First-principles data

orthorhombic NbHfGe(103) surface [Pnma] by DFT-r2SCAN -> surface energy γ 2.3 J/m^2
monoclinic Sn2Cd2SbP3(010) surface [C2] by r2SCAN+rVV10 -> surface energy γ 0.8 J/m^2
fcc Au(331) surface by RPBE -> surface energy γ 0.6 J/m^2; vs experimental value: Au (fcc, Fm-3m): mean surface energy = 1.4 J/m² (solid surface tension)
Sr3Ga2O6 [R-3], (11-20) surface by DFT-r2SCAN -> surface energy γ 1.0 J/m^2